When the reaction [C4H11N]* + MoCl5 → [C4H11N]·MoCl5 at a full inhibitor layer of butylamine (bound by BuNH2 → C4H11N*; 1.7 per nm²), less one molecule per cell, on NH2/NH-terminated amorphous Si3N4 (4.3 NH2/nm², 4.3 NH/nm²) (lateral cell area: 1.16 nm²) is calculated with optB88-vdW//r2SCAN+rVV10 (remark: not checked against measurements; its edge-sharing tetrahedra may be unusually reactive; one patch of a glass that a learned potential made; the slab has a lower form), the saddle-point energy relative to the isolated reactants is 0.08 eV, the activation energy from the adsorbed state is 2.06 eV, the reaction energy with the products still adsorbed, referenced to the separated reactants is -0.46 eV and the reaction energy between isolated reactants and isolated products is 0.90 eV.

We ran ωB97M-V//r2SCAN+rVV10 on the reaction Mo(NtBu)2(NMe2)* + H2 → MoH(NtBu)2* + HNMe2 on AlN(0001), with NH2 on three in four of the top Al atoms and NH3 on the rest, carrying the product of N-H* + Mo(NtBu)2(NMe2)2 → N-Mo(NtBu)2(NMe2)* + HNMe2 (lateral cell area: 1.00 nm²) (remark: not checked against measurements; the polar slab has an unscreened field; the precursor's own reaction is doubtful; the reference surface relaxed to a lower form) and found that its saddle-point energy relative to the isolated reactants is 1.77 eV, its reaction energy with the products still adsorbed, referenced to the separated reactants is 0.09 eV, its reaction energy between isolated reactants and isolated products is 0.62 eV and its desorption energy of the gaseous by-product is 0.53 eV.

When the reaction HfCp2Me2 → Hf(C5H5)2Me* + Me* (HfCp2Me2 = bis(cyclopentadienyl)dimethylhafnium) at a full inhibitor layer of trimethoxy(propyl)silane (bound by Si(nPr)(OMe)3 → SiC5H13O2* + CH2O* + ½ H2; 2.0 per nm²), less one molecule per cell, on bare W(110) slab (lateral cell area: 1.48 nm²) is calculated with rev-vdW-DF2//r2SCAN+rVV10 (remark: not checked against measurements; from a constrained structure, not a true saddle; the reference layer relaxed to a lower form; the true top may be higher), the saddle-point energy relative to the isolated reactants is -0.13 eV, the activation energy from the adsorbed state is 1.41 eV and the ETS(inhibited) − ETS(uninhibited), each at its best site is 1.75 eV.

When the reaction O-H* + HfCp(NMe2)3 → O-Hf(C5H5)(NMe2)2* + HNMe2 (HfCp(NMe2)3 = (cyclopentadienyl)tris(dimethylamido)hafnium) at a full inhibitor layer of butanoic acid (bound by nPrCOOH + OH* → C4H7O2* + H2O; 5.0 per nm²) on amorphous HfO2 film surface with an areal OH density of 6.7/nm² (lateral cell area: 1.19 nm²) is calculated with optB88-vdW//r2SCAN+rVV10 (remark: not checked against measurements; from a constrained structure, not a true saddle; one patch of a glass that a learned potential made), the saddle-point energy relative to the isolated reactants is 7.97 eV, the activation energy from the adsorbed state is 9.04 eV and the ETS(inhibited) − ETS(uninhibited), each at its best site is 9.71 eV.

We ran PBE0-D3(BJ) on r2SCAN+rVV10 geometries on the reaction Si-H + HBr → Si-Br + H2 of one molecule with one Si-H bond in amorphous hydrogenated silicon carbonitride (a-SiCN:H) containing 39 at.% hydrogen (Si36N22C28H54 model) (cleavage of one typical 1.47 Å bond between the attacked Si (bonded to 1 H, 3 N) and H (bonded to 1 Si)) (remark: barely checked against measurements; the glass is a bond-switching model; probably about 0.2 eV too low, to judge by coupled cluster on molecules) and found that its E(TS) − E(free molecule) − E(empty glass) is 0.91 eV and its ΔE‡ relative to the molecule's lowest minimum beside the bond is 1.46 eV.

When the reaction [C6H6N]* + Hf(NMe2)4 → NMe2* + [C6H6N]Hf(NMe2)3 (Hf(NMe2)4 = tetrakis(dimethylamido)hafnium) at a full inhibitor layer of aniline (bound by aniline + OH* → C6H6N* + H2O; 3.6 per nm²), less one molecule per cell, on OH-terminated wz-CoO(0001), 5.7 bridge-bonded OH per nm², a model for cobalt's native oxide (lateral cell area: 1.40 nm²) is calculated with HSE06-D3(BJ)//r2SCAN+rVV10 (remark: not checked against measurements; a higher saddle may lie on the way; from a constrained structure, not a true saddle; the products lie above the transition state; the top may be a constrained point on the way into the layer), the saddle-point energy relative to the isolated reactants is -0.53 eV.

When the reaction B-N + HF → B-F + H-N of one molecule with one B-N bond in a-SiBCN containing 8 at.% H (Si28B24N54C8H10 cell) (lowest obtained in a survey of bonds of the same type) is calculated with PBE0-D3(BJ) on r2SCAN+rVV10 geometries (remark: barely checked against measurements; the glass is a bond-switching model; this glass's gap and easiest reactions may be those of defects; probably about 0.2 eV too low, to judge by coupled cluster on molecules; the molecule may have easier ways to react; the attacked bond doesn't fully break), the E(TS) − E(free molecule) − E(empty glass) is -0.48 eV.

We ran RPBE//r2SCAN+rVV10 on the reaction AcOH → OAc* + H* (by O-H scission, with further changes of bonds; AcOH = acetic acid) on bare C54 TiSi2(001) surface (lateral cell area: 1.57 nm²) (remark: r2SCAN+rVV10 missed its lab check on barriers; its electronic state is in doubt; other bonds change too; the slab has a lower form) and found that its saddle-point energy relative to the isolated reactants is -0.05 eV.

When the reaction [CH3O3S]* + HfCp(NMe2)3 → NMe2* + [CH3O3S]Hf(C5H5)(NMe2)2 (HfCp(NMe2)3 = (cyclopentadienyl)tris(dimethylamido)hafnium) at a full inhibitor layer of methanesulfonic acid (bound by MeSO3H → CH3SO3* + ½ H2; 5.4 per nm²) on bare Cu(111) slab (lateral cell area: 1.48 nm²) is calculated with optB88-vdW//r2SCAN+rVV10 (remark: not checked against measurements; a surface atom is drawn up, over an unknown barrier; an inhibitor lifts off the surface, over an unknown barrier; from a constrained structure, not a true saddle; the reference layer relaxed to a lower form), the saddle-point energy relative to the isolated reactants is 0.86 eV and the activation energy from the adsorbed state is 1.80 eV.

We ran HSE06-D3(BJ)//r2SCAN+rVV10 on the reaction O-H* + Ru(tmm)(CO)3 → O-Ru(CO)3(tmm·H)* (Ru(tmm)(CO)3 = tricarbonyl(trimethylenemethane)ruthenium) at a full inhibitor layer of butyltrihydroxysilane (bound by Si(nBu)(OH)3 + H* → SiC4H11O2* + H2O; 2.8 per nm²) on amorphous SiO2 with 4.1 OH per nm² (1.45 nm² cell) (remark: not checked against measurements; from a constrained structure, not a true saddle; one patch of a glass that a learned potential made; the slab has a lower form; the true top may be higher) and found that its saddle-point energy relative to the isolated reactants is 0.11 eV, its activation energy from the adsorbed state is 0.78 eV and its ETS(inhibited) − ETS(uninhibited), each at its best site is -0.01 eV.

We ran HSE06-D3(BJ)//r2SCAN+rVV10 on the reaction Ru(EtCp)2 → C14H17Ru* + H* (by C-H scission, and then H2O leaves to the gas; Ru(EtCp)2 = bis(ethylcyclopentadienyl)ruthenium) at a full inhibitor layer of (dimethylamino)trimethylsilane (bound by SiMe3(NMe2) + H* → SiC3H9* + C2H7N; 2.8 per nm²) on native copper oxide modeled as Cu2O(100) with 5.6 bridging OH nm⁻² (lateral cell area: 1.43 nm²) (remark: not checked against measurements; a higher saddle may lie on the way; a surface atom is drawn up, over an unknown barrier; an unconfirmed saddle) and found that its saddle-point energy relative to the isolated reactants is 2.43 eV, its activation energy from the adsorbed state is 3.19 eV and its ETS(inhibited) − ETS(uninhibited), each at its best site is 1.98 eV.

When the reaction [C4H9O3P]H* + HfCl4 → [C4H9O3P]HfCl3* + HCl at a full inhibitor layer of butylphosphonic acid (bound by BuPO3H2 + OH* → PC4H10O3* + H2O; 4.7 per nm²) on amorphous Ta2O5 film surface with an areal OH density of 4.7/nm² (lateral cell area: 1.27 nm²) is calculated with rev-vdW-DF2//r2SCAN+rVV10 (remark: not checked against measurements; one patch of a glass that a learned potential made; the slab has a lower form), the saddle-point energy relative to the isolated reactants is 0.69 eV, the activation energy from the adsorbed state is 1.12 eV and the reaction energy between isolated reactants and isolated products is 0.14 eV.